crystal & symmetry & system & theory & remark & result \\
\hline
AlCoHf & P31m & $\mathrm{Hf_{Co}}$[0] (9-fold site), 27-atom supercell & HSE06 & - & density of states within about 0.4 eV of the Fermi energy 0.446 states/eV per atom \\
In$_2$RbCsO$_2$ & Cm & (010) surface plane, 3.6 Å thick film & PBEsol & doubtful: the cells may differ in a second way, such as a distortion that only some of them made, so their differences needn't come from the stated change & EA 1.34 eV \\
Pt3Al & I4/mcm & Ge substituting for Pt (site 1 of 2), 4.17% Ge & PBEsol & - & density of states within about 0.4 eV of the Fermi energy 0.448 states/eV per atom \\
Ca6Al2O & C2/m & N substituting for O, 1 in 4 & PBEsol & - & substitution energy E$_{sub}$ 3.23 eV \\